First-principles data

When In on Al's site near the interface of Al2O3 on As-terminated In0.5Ga0.5As(001) (0.2 Å into the amorphous Al2O3 from interface 1, the upper As-terminated (001) face of In0.5Ga0.5As against Al2O3, at a site bonded to 1 As + 4 O) is calculated with r2SCAN (remark: one site in one model; one charge is only metastable; the glass itself may hold the carrier; includes a wider rearrangement of the stack; not converged with the cell's size; the same calculation in HSE06 missed its lab check), the ε(0/-1) − E_VBM, In0.5Ga0.5As is 0.25 eV and the ε(-1/-2) − E_VBM, In0.5Ga0.5As is 0.46 eV.